Calculated properties

DFT-HSE06 predicts that Br1 S2 Sb2 Sc1 Se2 [C2/m] (remark: doubtful: it includes the strain energy of another functional's geometry) has a mixing enthalpy with respect to C2/m ScSb2S4Br and C2/m ScSb2Se4Br of -11.96 meV per atom.
optB88-vdW predicts that Br1 S3 Sb2 Sc1 Se1 [Cm] (remark: doubtful: it includes the strain energy of another functional's geometry) has a mixing enthalpy with respect to C2/m ScSb2S4Br and C2/m ScSb2Se4Br of -8.046 meV per atom.